r²SCAN+rVV10 gives tetragonal P42/nmc HfO2 co-doped with La on 3.12% of cation sites and H on 1.56% of anion sites (no applied stress, one SQS realization with cell contents Hf31LaO63H) (remark: the tetragonal cell is distorted, and is tetragonal only on average) an effective coordination of H atoms of 2.6 and a mean bond distance of H to its bonded neighbours of 2.101 Å.